[r2SCAN meta-GGA] LiNbO2 in P63/mmc, Ir substituting for Li, 25% Ir: average nearest-neighbor distance at the 6-coordinate dopant site = 2.889 angstrom, lattice volume change on a per-atom basis = 12.60 %
[PET-MAD-S 1.6 (machine-learned potential)] RuB in I41md, (110) surface, 6.0 Å film: surface energy = 3.15 J m-2
[HSE06 hybrid DFT] Bi2SrLi4 in R-3m: m_e* = 0.32 m_e
[HSE06 hybrid DFT] AlCr2ScO6 in R3, neutral Li interstitial defect (Li_i), 40 atoms per supercell: theoretical max. energy gap near E_F = 1.451 eV, theoretical gap between the highest occupied and lowest unoccupied levels = 0.995 eV, net magnetic moment of the simulation cell (spin only) = 23 Bohr magnetons, largest on-site spin moment = 2.877 Bohr magnetons
[TPSSh] In3Ga5P7Sb in Pm: theoretical max. energy gap near E_F = 0.206 eV, theoretical gap between the highest occupied and lowest unoccupied levels = 0.206 eV
[MS1] ordered Cd0.75Zn0.25S0.5Te0.5 in Pmm2, I-for-Te substitution (ITe) (next to 2 Cd and 2 Zn), sublattice concentration 1/8 (remark: doubtful: it includes the strain energy of another functional's geometry): substitution energy = 1.04 eV
[DD-r2SCANH] ordered In0.375Ga0.125Al0.5As in Pm: theoretical max. energy gap near E_F = 1.710 eV, theoretical gap between the highest occupied and lowest unoccupied levels = 1.710 eV
[HSE06 hybrid DFT] ZnAu2CuBa4 in Cm: cell volume per atom = 35.5 Å^3/atom
[DFT (PBEsol)] AgPt3 in C2/m, neutral O interstitial defect (O_i), 36-atom supercell, Ag-rich conditions (remark: doubtful: it relaxed to a cell whose proportions differ from the given one's by over 8%): defect formation energy = 1.63 eV
[r2SCAN+rVV10] double perovskite NiMnIn2O6, (010) surface, 5.3 Å thick layer: valence band maximum below the vacuum level = 6.03 eV
[DFT (PBEsol)] SrSbAsO6 in P312: formation energy from the elements = -1.89 eV atom⁻¹
[MACE-MPA-0 (machine-learned potential)] Cs3VO2S2 in Imm2, (100) surface, 6.5 Å film (remark: doubtful: the cells may differ in a second way, such as a distortion that only some of them made, so their differences needn't come from the stated change): surface energy = 0.08 J m-2